formula & space group & system & functional & remark & result \\
\hline
AlScZr & P3m1, no. 156 & 2 + 2 superlattice & DFT-LDA & - & calculated energy gap 0.00 eV \\
ZrCuSiAs-type AsLaOZn & P4/nmm, no. 129 & - & r2SCAN meta-GGA & - & atomic volume 19.0 A^3/atom \\
AlCu$_{2}$O$_{4}$Sc & R-3m, no. 166 & 1 + 1 superlattice & HSE06 hybrid DFT & - & threshold energy for strong absorption (10 per micrometer) 3.679 eV; power reflection coefficient at 589 nm 14.60 %; n(589 nm) 2.237; optical constant k at λ = 589 nm 0.000; n(193 nm) 1.311; optical constant k at λ = 193 nm 0.828 \\
H$_{6}$MgSr$_{2}$ & P-3m1, no. 164 & - & HSE06 hybrid DFT & doubtful & effective mass of electrons 0.39 mₑ \\
Fe2CoNi2Ir7 & Cmmm & 1 + 1 superlattice & MACE-MPA-0 (machine-learned potential) & - & ΔE$_{f}$ -0.02 eV atom⁻¹ \\
AgAuCo$_{2}$Cu$_{2}$Sn$_{2}$ & Pmmm, no. 47 & 1 + 1 superlattice & OFR2 & - & density of states N(E) averaged over approximately E$_{F}$ ± 0.4 eV 0.663 states/eV per atom \\
Ba$_{2}$BrClH$_{2}$O$_{2}$ & P3m1, no. 156 & 2 + 2 superlattice & optPBE-vdW & doubtful & directionally averaged hole effective mass (harmonic mean) 2.232 mₑ \\
AlBiCsH & P3m1, no. 156 & - & DFT-LDA & - & atomic volume 28.0 A^3/atom \\